[PET-MAD-S 1.6 (machine-learned potential)] rhombohedral Ti3W3Au2 (#155): VRH shear modulus G = 91.35 GPa, E_Hill = 237.2 GPa, C11 = 332.1 GPa, C12 = 153.0 GPa, C13 = 133.2 GPa, C33 = 274.9 GPa
[PET-OMat-S (machine-learned potential)] rhombohedral Cs5CuAs2 (#166): VRH shear modulus G = 4.42 GPa, E_Hill = 11.96 GPa, C11 = 23.56 GPa, C12 = 12.35 GPa, C13 = 4.61 GPa, C33 = 32.25 GPa
[PBEsol] trigonal Hg2Zn4SeTe5 (#156): VRH shear modulus G = 19.22 GPa, E_Hill = 50.84 GPa, C11 = 75.10 GPa, C12 = 33.54 GPa, C13 = 31.06 GPa, C33 = 89.47 GPa
[MACE-MPA-0+D3(BJ) (machine-learned potential)] monoclinic Ca2Sb2O7 (#12): VRH shear modulus G = 23.77 GPa, E_Hill = 64.66 GPa, Hill-averaged Poisson ratio = 0.360, aggregate compressional wave velocity V_P = 5.202 km s⁻¹, polycrystalline transverse sound velocity = 2.435 km s⁻¹, Debye temperature (elastic) = 321.2 K
[PET-OMAD-S (machine-learned potential)] SrBe2N2 (I4/mcm): VRH shear modulus G = 68.72 GPa, E_Hill = 169.4 GPa, C11 = 269.7 GPa, C12 = 159.7 GPa, C13 = 31.89 GPa, C33 = 114.2 GPa
[PBEsol] orthorhombic ordered Cd0.5Hg0.25Zn0.25Se (#25): VRH shear modulus G = 17.47 GPa, E_Hill = 47.34 GPa, Hill-averaged Poisson ratio = 0.355, aggregate compressional wave velocity V_P = 3.521 km s⁻¹, polycrystalline transverse sound velocity = 1.669 km s⁻¹, Debye temperature (elastic) = 187.1 K
[BLYP] tetragonal AgGa3As2S2 (#115): VRH shear modulus G = 27.39 GPa, E_Hill = 69.28 GPa, C11 = 94.26 GPa, C12 = 17.46 GPa, C13 = 35.79 GPa, C33 = 74.69 GPa
[MACE-MPA-0 (machine-learned potential)] tetragonal BaInAlTe4 (#125): VRH shear modulus G = 12.03 GPa, E_Hill = 29.60 GPa, C11 = 28.15 GPa, C12 = 10.01 GPa, C13 = 10.10 GPa, C33 = 54.42 GPa
[PBEsol] trigonal Cs2LiRhBr6 (#164): VRH shear modulus G = 5.79 GPa, E_Hill = 14.86 GPa, C11 = 26.28 GPa, C12 = 8.08 GPa, C13 = 2.68 GPa, C33 = 24.67 GPa
[PET-MAD-S 1.6 (machine-learned potential)] tetragonal RbCsCaH4 (#107): VRH shear modulus G = 13.98 GPa, E_Hill = 32.95 GPa, C11 = 42.12 GPa, C12 = 6.03 GPa, C13 = 6.23 GPa, C33 = 33.26 GPa
[PET-OMAD-S (machine-learned potential)] monoclinic ordered In0.5Al0.5Te (#9): VRH shear modulus G = 14.20 GPa, E_Hill = 34.73 GPa, Hill-averaged Poisson ratio = 0.223, aggregate compressional wave velocity V_P = 2.682 km s⁻¹, polycrystalline transverse sound velocity = 1.600 km s⁻¹, Debye temperature (elastic) = 170.2 K
[PET-MAD-S 1.6 (machine-learned potential)] monoclinic Sr6S5Se (#12): VRH shear modulus G = 33.86 GPa, E_Hill = 83.32 GPa, Hill-averaged Poisson ratio = 0.230, aggregate compressional wave velocity V_P = 5.070 km s⁻¹, polycrystalline transverse sound velocity = 3.001 km s⁻¹, Debye temperature (elastic) = 325.3 K
[PET-OMAD-S (machine-learned potential)] trigonal CsZnInBr6 (#149): VRH shear modulus G = 5.88 GPa, E_Hill = 15.61 GPa, C11 = 29.60 GPa, C12 = 13.47 GPa, C13 = 10.17 GPa, C33 = 16.64 GPa
[SevenNet-l3i5 (machine-learned potential)] Hf2ZrAlC4 (Pmmm): VRH shear modulus G = 139.9 GPa, E_Hill = 345.0 GPa, Hill-averaged Poisson ratio = 0.233, aggregate compressional wave velocity V_P = 6.745 km s⁻¹, polycrystalline transverse sound velocity = 3.981 km s⁻¹, Debye temperature (elastic) = 568.9 K
[PET-OMat-S (machine-learned potential)] ScHfMo4 (F-43m): VRH shear modulus G = 52.64 GPa, E_Hill = 143.7 GPa, C11 = 238.4 GPa, C12 = 147.6 GPa, C44 = 58.12 GPa, Hill-averaged Poisson ratio = 0.365
[MACE-MPA-0+D3(BJ) (machine-learned potential)] monoclinic Bi3SbO2S4 (#8): VRH shear modulus G = 17.15 GPa, E_Hill = 45.60 GPa, Hill-averaged Poisson ratio = 0.330, aggregate compressional wave velocity V_P = 3.139 km s⁻¹, polycrystalline transverse sound velocity = 1.582 km s⁻¹, Debye temperature (elastic) = 188.4 K
[PET-OMat-S (machine-learned potential)] cubic MnCoNiIn (#216): VRH shear modulus G = 59.47 GPa, E_Hill = 156.8 GPa, C11 = 182.8 GPa, C12 = 124.0 GPa, C44 = 94.98 GPa, Hill-averaged Poisson ratio = 0.318
[PET-OMat-S (machine-learned potential)] tetragonal NaAlSiSe4 (#82): VRH shear modulus G = 10.51 GPa, E_Hill = 27.12 GPa, C11 = 42.10 GPa, C12 = 9.68 GPa, C13 = 17.40 GPa, C33 = 24.16 GPa
[PBEsol] rhombohedral ordered InP0.6Sb0.4 (#160): VRH shear modulus G = 24.18 GPa, E_Hill = 63.10 GPa, C11 = 89.15 GPa, C12 = 38.99 GPa, C13 = 31.50 GPa, C33 = 102.9 GPa
[PET-MAD-S 1.6 (machine-learned potential)] tetragonal HgInAlTe4 (#82): VRH shear modulus G = 14.73 GPa, E_Hill = 37.35 GPa, C11 = 39.19 GPa, C12 = 15.99 GPa, C13 = 23.29 GPa, C33 = 39.37 GPa
[HSE06] orthorhombic CaPtPb2O6 (#65): VRH shear modulus G = 60.19 GPa, E_Hill = 158.9 GPa, Hill-averaged Poisson ratio = 0.320, aggregate compressional wave velocity V_P = 5.040 km s⁻¹, polycrystalline transverse sound velocity = 2.591 km s⁻¹, Debye temperature (elastic) = 360.1 K
[SevenNet-0 (machine-learned potential)] rhombohedral CsCO3 (#167): VRH shear modulus G = 3.96 GPa, E_Hill = 10.78 GPa, C11 = 20.00 GPa, C12 = 9.79 GPa, C13 = 11.05 GPa, C33 = 14.65 GPa
[PET-OMat-S+D3(BJ) (machine-learned potential)] trigonal Li2BaTe2 (#164): VRH shear modulus G = 17.49 GPa, E_Hill = 43.81 GPa, C11 = 49.45 GPa, C12 = 16.43 GPa, C13 = 18.77 GPa, C33 = 60.30 GPa
[PET-OMat-S+D3(BJ) (machine-learned potential)] rhombohedral MgZnAsI (#166): VRH shear modulus G = 14.77 GPa, E_Hill = 37.88 GPa, C11 = 83.43 GPa, C12 = 27.54 GPa, C13 = 8.28 GPa, C33 = 35.80 GPa
[PET-OMat-S (machine-learned potential)] hexagonal WMoCrC3 (#174): VRH shear modulus G = 239.0 GPa, E_Hill = 580.6 GPa, C11 = 607.0 GPa, C12 = 173.6 GPa, C13 = 173.1 GPa, C33 = 829.6 GPa
[PET-OMAD-S (machine-learned potential)] tetragonal IrCuGa4 (#123): VRH shear modulus G = 26.52 GPa, E_Hill = 73.55 GPa, C11 = 150.2 GPa, C12 = 75.50 GPa, C13 = 94.98 GPa, C33 = 145.2 GPa
[PBEsol] tetragonal Mg3PtPd2 (#123): VRH shear modulus G = 51.26 GPa, E_Hill = 133.9 GPa, C11 = 189.3 GPa, C12 = 60.90 GPa, C13 = 101.2 GPa, C33 = 134.2 GPa
[PET-OMAD-S+D3(BJ) (machine-learned potential)] triclinic ordered Si0.75Ge0.25SSe (#1): VRH shear modulus G = 12.03 GPa, E_Hill = 30.36 GPa, largest normal-mode wavenumber at the simulation cell's Brillouin-zone center = 569.9 cm^-1, alloy formation enthalpy from the P21/c parent compounds SiSSe and GeSSe = 1.594 meV/atom, Hill-averaged Poisson ratio = 0.262
[SevenNet-0 (machine-learned potential)] hexagonal Zr2MoC (#187): VRH shear modulus G = 30.08 GPa, E_Hill = 83.56 GPa, C11 = 203.8 GPa, C12 = 112.6 GPa, C13 = 82.44 GPa, C33 = 175.7 GPa
[PBEsol] trigonal LaScCN2O2 (#156): VRH shear modulus G = 17.83 GPa, E_Hill = 50.95 GPa, C11 = 141.6 GPa, C12 = 107.1 GPa, C13 = 92.22 GPa
[PBEsol] CdInBiTe (R3m): VRH shear modulus G = 14.41 GPa, E_Hill = 38.34 GPa, C11 = 60.25 GPa, C12 = 28.51 GPa, C13 = 23.82 GPa, C33 = 65.39 GPa
[PET-OMat-S (machine-learned potential)] tetragonal VFePt2 (#123): VRH shear modulus G = 106.0 GPa, E_Hill = 250.6 GPa, C11 = 212.9 GPa, C12 = 88.97 GPa, C13 = 78.88 GPa, C33 = 265.9 GPa